Simulation summary

Crystal & Case & Functional & Remark & Polar-to-reversed switching barrier [meV per 5-atom cell] & Polarization switching barrier from the reversed state back to the polar state [meV per 5-atom cell] \\
\hline
monolayer α-In2Se3-type Al2S2Se whose planes run S, Al, S, Al, Se from the bottom & coherent polarization reversal at fixed lattice, polar form having its fourfold metal below & DFT (LDA) & not checked against measurements & 127.40 & 69.92 \\